## Sc2Rh4Pt2B [I4/mmm], C substituting for B, 1 in 4
DFT-HSE06 results
substitutional energy: 1.45 eV

## La3Mn2Sb3O14 [R-3m], Bi substituting for Mn (8-fold site), 1 in 4
DFT-r2SCAN results
substitutional energy: 3.34 eV

## clausthalite (lead monoselenide), Pd_Pb, substitution level 1/16
PET-OMat-S (machine-learned potential) results
substitutional energy: 1.86 eV

## Au5Zn4Al [P4/mmm], Ni_Zn (next to 1 Al, 8 Au and 5 Zn), substitution level 1/16
DFT-r2SCAN results
substitutional energy: 0.20 eV

## 6R-tantalum(IV) selenide, Ba_Ta (site 2 of 2), substitution level 1/8
r2SCAN+D3(BJ) results
substitutional energy: 2.45 eV

## TiSi2 [C2/c], Pd substituting for Si (12-fold site), 1 in 20
WC results
remark: doubtful: it includes the strain energy of another functional's geometry
substitutional energy: 0.18 eV

## cubic Laves phase YbCo2, Al_Co, substitution level 1/16
MACE-MPA-0 (machine-learned potential) results
substitutional energy: -0.94 eV

## RbK2BiI6 [R3], Ba substituting for K (site 1 of 2), 1 in 8
r2SCAN+D4 results
remark: doubtful: it includes the strain energy of another functional's geometry
substitutional energy: -0.51 eV